Simulation summary

Crystal	System	Functional	Remark	Result
gas-phase dissociative ionization e⁻ + HfCl(NMe2)3 → Hf(NMe2)3⁺ + Cl + 2 e⁻	-	r2SCAN-D4//ωB97X-D3(BJ)	not checked against measurements	thermodynamic threshold energy at 0 K 10.89 eV
gas-phase reaction Si(OMe)3(Me-amd) → Si(OMe)3 + Me-amd	Me-amd: N,N'-dimethylacetamidinato	a collision-limit estimate on CCSD(T)//PBE0-D3(BJ)	not checked against measurements; the program warned about an electronic state	upper limit of log10 k∞ (k∞ in s⁻¹) at 200 °C -29.2; upper limit of log10 k∞ (k∞ in s⁻¹) at 300 °C -20.5; upper limit of log10 k∞ (k∞ in s⁻¹) at 400 °C -14.4
a-Al2O3 with a surface OH coverage of 7.2 per nm²	reaction O-H* + Mo(PhEt)2 → O-Mo(PhEt)(PhEt·H)* (Mo(PhEt)2 = bis(ethylbenzene)molybdenum) at a full inhibitor layer of ethanol (bound by EtOH + OH* → C2H5O* + H2O; 5.4 per nm²), 1.11 nm² supercell	r2SCAN+rVV10	not checked against measurements; a spectator ligand has slipped on or left its metal; one patch of a glass that a learned potential made; the slab has a lower form	E(adsorbed products) − E(separated reactants) 2.42 eV
aminated (001) surface of monoclinic HfO2 with bridging NH2 and OH densities of 3.8 and 3.8 nm⁻², respectively	full inhibitor layer of aniline (bound by aniline + NH2* → C6H6N* + NH3), surface cell area 1.06 nm², 3.8 molecules nm⁻²	optB88-vdW//r2SCAN+rVV10	r2SCAN+rVV10 missed its lab check on layers' densities and losses; the slab has a lower form	total reaction energy of the layer divided by its number of molecules -0.23 eV; reaction energy for reinstating the most weakly bound molecule in the layer -0.39 eV